Calculated properties

With GLLB-SC, we obtain for Cd3Se3TeZn (Amm2, no. 38) a directionally averaged hole effective mass (harmonic mean) of 0.239 m_0.